Calculated properties

We ran DFT-PBEsol on intermetallic Zr₄TaAl₃ (100) (space group I4/mcm) and found that its surface energy is 2.11 J/m².

We ran DFT-r2SCAN on Co₃Si₂ (cobalt silicide) (space group P3̄m1) and found that its root-mean-square Fermi velocity is 5.33 10⁵ m/s, its plasma frequency along a is 5.02 eV, its plasma frequency along b is 5.02 eV and its plasma frequency along c is 4.18 eV.

We ran DFT-r2SCAN on the (312) surface of Ti2Ge (space group I4/mcm) and found that its work function is 3.96 eV.

When MgZr4C3 (space group P63/mmc) is calculated with DFT-r2SCAN, the volume is 16.2 Å³ per atom.